* loss of one F atom from adsorbed Al(C2H5)F2 to the surface, forming Al(C2H5)F* and F*, on Al-terminated NiAl(100): RPBE//rev-vdW-DF2 activation barrier from the adsorbed reactant 0.32 eV, energy of the transition state relative to the gas-phase reactant -1.51 eV
* H loss from adsorbed H2O to give OH* and H* on Ru(0001) after preadsorption of 1.9 C5H5 per nm², A = 1.59 nm²: optB88-vdW//rev-vdW-DF2 (remark: the same calculation in rev-vdW-DF2 missed its lab check on clean surfaces' barriers) activation barrier from the adsorbed reactant 0.66 eV, reverse activation barrier from the separately adsorbed products 1.18 eV
* CH3CH2CH2* → CH3CH2CH* + H*, Al/Cu-terminated η2-CuAl(001), axes b < c < a: r²SCAN+rVV10//rev-vdW-DF2 (remark: the same calculation in rev-vdW-DF2 missed its lab check; the barrier may be too low, as DFT didn't follow the whole path) activation barrier from the adsorbed reactant 1.84 eV
* reaction Al(EtCp)(CH3)2* → Al(EtCp)(CH3)* + CH3* on Al/Ru-terminated RuAl(110): optB88-vdW//rev-vdW-DF2 (remark: the same calculation in rev-vdW-DF2 missed its lab check; an adsorbate's ring lies on the surface, and has nearly left its metal; the top lies below the separated reactants or products) activation barrier from the adsorbed reactant -0.01 eV
* CH3CH(CH3)OH* → CH3CH(CH3)O* + H* on Mo(110) precovered with 2.9 (CH3)3CN/nm², A = 1.75 nm²: rev-vdW-DF2 (remark: this method missed its lab check on clean surfaces' barriers) activation barrier from the adsorbed reactant 0.19 eV
* reaction CoCp(CO)2* → CoCp(CO)* + CO* on Co/Si-terminated CoSi2(110): rev-vdW-DF2 (remark: this method missed its lab check; it probably has a faster way to split) activation barrier from the adsorbed reactant 0.38 eV, energy of the transition state relative to the gas-phase reactant -1.43 eV
* splitting of CH3CCHC(CH2)O* into CH2C(O)CHC* and CH3* on the Ni2Al3(10-11) surface with aluminum as the outermost layer: RPBE//rev-vdW-DF2 activation barrier from the adsorbed reactant 1.00 eV
* the reaction Ir(acac)(CO)2* → Ir(CH3C(O)CC(CH3)O)(CO)2* + H* on Ir(211) precovered with 6.6 CH3 per nm², 1.82 nm² cell, acac: acetylacetonate: r²SCAN+rVV10//rev-vdW-DF2 (remark: the same calculation in rev-vdW-DF2 missed its lab check on clean surfaces' barriers) activation barrier from the adsorbed reactant 0.05 eV, energy of the transition state relative to the gas-phase reactant -2.14 eV, energy of the transition state less that on the clean surface, both relative to the gas 1.85 eV
* the reaction Cu(P(CH3)3)(Cp)* → Cu(cyclo[CCHCHCHCH])(P(CH3)3)* + H* on Al-terminated θ-CuAl2(001) precovered with 6.0 C2H5 per nm², 1.83 nm² cell: optB88-vdW//rev-vdW-DF2 (remark: the same calculation in rev-vdW-DF2 missed its lab check on clean surfaces' barriers; the surface itself rearranges; it may split as it lands; the barrier may be too high, as the path starts above the reactants' lowest state; the layer rearranges into a higher form than its reference, and a lower one may exist; the search may have missed a lower arrangement of the layer) activation barrier from the adsorbed reactant 3.08 eV
* the reaction SiH2Cl2* → SiH2Cl* + Cl* on Si-terminated PtSi(011) (axes b < a < c) precovered with 15.8 Si per nm², 1.58 nm² cell: rev-vdW-DF2 (remark: this method missed its lab check on clean surfaces' barriers; the search may have missed a lower arrangement of the layer) activation barrier from the adsorbed reactant 0.54 eV, energy of the transition state relative to the gas-phase reactant 0.12 eV
* reaction Zr(cyclo[CCHCHCHCH])(Cp)* → Zr(Cp)* + cyclo[CCHCHCHCH]* on Si-terminated ZrSi2(021) (axes c < a < b): optB88-vdW//rev-vdW-DF2 (remark: the same calculation in rev-vdW-DF2 missed its lab check) activation barrier from the adsorbed reactant 1.82 eV
* BF* + * → B* + F* on Pt(111), with * a surface site: optB88-vdW//rev-vdW-DF2 (remark: the same calculation in rev-vdW-DF2 missed its lab check) activation barrier from the adsorbed reactant 3.08 eV
* surface step Si3H8* → SiH3SiH2* + SiH3* on Si-terminated tetragonal MoSi2(112) with a preadsorbed N(CH3)2 coverage of 4.0 nm⁻², A = 1.24 nm²: rev-vdW-DF2 (remark: this method missed its lab check on clean surfaces' barriers; only an estimate, as no saddle converged) activation barrier from the adsorbed reactant 1.65 eV, energy of the transition state relative to the gas-phase reactant 1.20 eV, energy of the transition state less that on the clean surface, both relative to the gas 1.22 eV
* cleavage of SiIN(C(CH3)(NCH(CH3)2))(CH(CH3)2)* into N,N'-diisopropylacetamidinate (iPr-amd*) and SiI* on Ni/Si-terminated NiSi(010) in the b < a < c setting, iPr-amd: N,N'-diisopropylacetamidinate: r²SCAN+rVV10//rev-vdW-DF2 (remark: the same calculation in rev-vdW-DF2 missed its lab check; the surface itself rearranges; only an estimate, as no saddle converged) activation barrier from the adsorbed reactant 0.14 eV
* dissociation of SiBr2I2* into SiBrI2* and Br* on the Si-terminated HfSi(210) surface (lattice parameters b < c < a): r²SCAN+rVV10//rev-vdW-DF2 (remark: the same calculation in rev-vdW-DF2 missed its lab check; an adsorbate has partly split; it probably has a faster way to split) activation barrier from the adsorbed reactant 0.19 eV
* CH3CH(CH3)OH* → CH3C(CH3)OH* + H* on Rh(111) at a MeCp precoverage of 1.9 nm⁻², A = 1.57 nm²: RPBE//rev-vdW-DF2 (remark: the reactant is unbound in this method, so this means little) activation barrier from the adsorbed reactant 1.16 eV
* reaction NiCp(NO)* → Ni(cyclo[CCHCHCHCH])(NO)* + H* on Ni-terminated δ-Ni2Si(100) (axes b < a < c) precovered with 22.9 Ni per nm², A = 1.05 nm²: optB88-vdW//rev-vdW-DF2 (remark: the same calculation in rev-vdW-DF2 missed its lab check on clean surfaces' barriers; the program warned about an electronic state) activation barrier from the adsorbed reactant 0.93 eV, energy of the transition state relative to the gas-phase reactant -2.80 eV, energy of the transition state less that on the clean surface, both relative to the gas -1.13 eV
* the reaction SiH3CH3* → SiH2CH3* + H* on Si-terminated tetragonal WSi2(112) precovered with 4.0 N(CH3)2 per nm², 1.24 nm² cell: r²SCAN+rVV10//rev-vdW-DF2 (remark: the same calculation in rev-vdW-DF2 missed its lab check on clean surfaces' barriers) activation barrier from the adsorbed reactant 0.84 eV, reverse activation barrier from the separately adsorbed products 1.51 eV, energy of the transition state relative to the gas-phase reactant 0.53 eV
* bond scission step CoCl2* → CoCl* + Cl* on the Co/Si-terminated (100) facet of CoSi decorated with Co adatoms at 20.5 nm⁻², A = 1.17 nm²: RPBE//rev-vdW-DF2 (remark: it may split as it lands) activation barrier from the adsorbed reactant 0.05 eV
* Al(C2H5)Br* → AlBr* + C2H5* on D0₂₃ ZrAl3(110) (Al-terminated): rev-vdW-DF2 (remark: this method missed its lab check) activation barrier from the adsorbed reactant 0.42 eV
* reaction Ni(CH2CHCH2)(Cp)* → Ni(cyclo[CCHCHCHCH])(CH2CHCH2)* + H* on Si-terminated NiSi2(111) precovered with 5.2 H per nm², A = 1.15 nm²: optB88-vdW//rev-vdW-DF2 (remark: the same calculation in rev-vdW-DF2 missed its lab check on clean surfaces' barriers; DFT didn't follow the whole path) activation barrier from the adsorbed reactant 0.98 eV, energy of the transition state relative to the gas-phase reactant -0.68 eV, energy of the transition state less that on the clean surface, both relative to the gas 0.14 eV
* elementary step SiH3CH3* → SiH2CH3* + H* on the Si termination of C54-TiSi2(111) at 8.8 nm⁻² Si precoverage, A = 1.36 nm²: optB88-vdW//rev-vdW-DF2 (remark: the same calculation in rev-vdW-DF2 missed its lab check on clean surfaces' barriers) activation barrier from the adsorbed reactant 1.00 eV, reverse activation barrier from the separately adsorbed products 1.52 eV, energy of the transition state relative to the gas-phase reactant 0.62 eV
* elementary step cyclo[CH(SiI2)CHCHCHCH]_ads → cyclo[CH(SiI)CHCHCHCH]_ads + I_ads at the Si-terminated Mo5Si3(110) surface: optB88-vdW//rev-vdW-DF2 (remark: the same calculation in rev-vdW-DF2 missed its lab check; only an estimate, as no saddle converged) activation barrier from the adsorbed reactant 0.20 eV
* reaction Hf(N(CH3)2)3(NH2)* → Hf(N(CH3)2)3(NH)* + H* on Hf/N-terminated HfN(100): rev-vdW-DF2 (remark: this method missed its lab check) activation barrier from the adsorbed reactant 1.28 eV